Calculated properties

Formula; Symmetry; System; Theory; Calculated VBM–CBM gap [eV]
(100) Ru2V5 surface; C2/m, No. 12; 4.6 Å thick film; hybrid DFT (HSE06); 0.00
Pd5Ir; Amm2, No. 38; -; DFT (r2SCAN); 0.00
(11-20) La2SrP surface; R3m, No. 160; 6.1 Å thick film; HISS; 0.00
FeNbScSiGe; Cm, No. 8; -; hybrid DFT (HSE06); 0.00